Calculated properties

r2SCAN gives Y$_2$Si$_2$O$_7$ (space group No. 11) a r²SCAN bandgap excluding SOC of 5.27 eV. r2SCAN predicts that Cs$_3$Pb$_2$MgF$_9$ (space group No. 164) has a r²SCAN bandgap excluding SOC of 4.72 eV. r2SCAN gives Tl$_4$Y$_3$BiS$_8$ (space group No. 166) a r²SCAN bandgap excluding SOC of 1.29 eV. r2SCAN predicts that Cu6ZrWS8 (space group F-43m) has a r²SCAN bandgap excluding SOC of 1.45 eV. r2SCAN gives TlH$_2$F$_3$ (space group No. 15) a r²SCAN bandgap excluding SOC of 5.13 eV. Experimentally, Zn2In2O5 (phase not stated) has a band gap of 2.9 eV (3.6e+20 carriers per cm³). r2SCAN gives Zn$_2$In$_2$O$_5$ (space group No. 194) a r²SCAN bandgap excluding SOC of 1.29 eV. r2SCAN predicts that C$_6$H$_{18}$I$_6$N$_2$Pb (space group No. 14) has a r²SCAN bandgap excluding SOC of 2.57 eV. r2SCAN gives SiH$_2$Se (space group No. 52) a r²SCAN bandgap excluding SOC of 3.35 eV.